DFT results

| Crystal | System | Theory | Remark | Net spin on the atom (in its Voronoi cell) [electrons] |
|---|---|---|---|---|
| silicon | substitutional Tl dopant (Tl(Si)), charge 0, spin 1/2, about C3v symmetry, nucleus: Si with 4 Si at 2.35 to 2.36 Å, 5.82 Å from the atom with the most spin, mean of 3 alike | DD-PBE0 on HSE06 geometries | probably depends on the cell's size | 0.011 |